{"compound": "YSi (yttrium monosilicide)", "space_group": "No. 63", "system": "Si_Y–V_Y defect complex", "method": "GGA-PBEsol", "remark": "the same calculation in r2SCAN missed its lab check on diffusion in compounds; a lower path may exist", "migration energy along a [eV]": 1.60, "sum of defect formation energy and migration barrier along a, stoichiometric crystal at 300 °C [eV]": 6.09, "migration barrier along the a axis relative to the lowest metastable state on the path [eV]": 1.44, "migration energy E_m (∥ b) [eV]": 1.67, "Q_b (formation plus migration), stoichiometric composition at 300 °C [eV]": 6.16, "migration energy along b, referenced to the lowest-energy metastable state on the migration path [eV]": 1.52}
{"compound": "Al3Ti (titanium trialuminide)", "space_group": "No. 139", "system": "Ti_Al–V_Al defect complex, Al3Ti-type structure", "method": "r²SCAN", "remark": "this method missed its lab check on diffusion in compounds; its lowest form is Ti vacancy plus 2 × Ti on Al's site; uses lower magnetic states in which it wasn't relaxed", "activation energy for migration within the ab plane [eV]": 1.57, "activation enthalpy of diffusion perpendicular to c, ΔH_f + ΔH_m, at stoichiometry and 300 °C [eV]": 4.87, "saddle-point energy relative to the unreconstructed defect, in the basal plane [eV]": 1.29, "migration barrier along c [eV]": 2.04, "c-axis diffusion activation energy Q, E_f + E_m, stoichiometric composition at 300 °C [eV]": 5.34, "diffusion barrier along [001] with the lowest metastable state along the pathway as the energy zero [eV]": 1.76}
{"compound": "bcc molybdenum", "system": "migration of the fluorine interstitial, path: the lowest for long-range travel", "method": "r²SCAN", "diffusion energy barrier [eV]": 0.23}
{"compound": "WN (tungsten mononitride)", "space_group": "No. 221", "system": "migration of the cobalt interstitial", "method": "HSE06 on r²SCAN geometries", "remark": "not checked against measurements; a lower path may be missing; a hybrid on so coarse a k-mesh is unreliable in a metal", "E_m (3D) [eV]": 6.46}
{"compound": "Ti2AlC", "space_group": "P63/mmc", "system": "Co migration by the interstitial mechanism", "method": "HSE06 on r²SCAN geometries", "remark": "not checked against measurements; a hybrid on so coarse a k-mesh is unreliable in a metal", "E_m in the (001) plane [eV]": 0.57}
{"compound": "alpha-beryllia", "system": "vacancy-assisted diffusion of substitutional copper on beryllium sites, path: the lowest for long-range travel within one plane, charge -2", "method": "HSE", "remark": "not checked against measurements", "diffusion energy barrier [eV]": 1.97}
{"compound": "Al adatom on the Al-terminated (001) surface of Os2Al3-type Ru2Al3", "system": "most stable termination, unreconstructed", "method": "RPBE", "remark": "the same calculation in r2SCAN missed its lab check on pure metals' adatoms; uses lower magnetic states in which it wasn't relaxed", "migration energy E_m [eV]": 0.19, "diffusion activation energy including the defect formation energy, for the stoichiometric crystal at 300 °C [eV]": 1.97}
{"compound": "RuTi", "space_group": "Pm-3m", "system": "Co migration by the vacancy mechanism, on Ru's site, paired with a vacancy of Ru", "method": "optB86b-vdW on r²SCAN geometries", "remark": "not checked against measurements; an upper bound; activation energies built on it missed their lab check", "E_m (3D) [eV]": 4.06, "highest transition-state energy among the impurity hops, referenced to the ground-state impurity–vacancy complex [eV]": 3.11}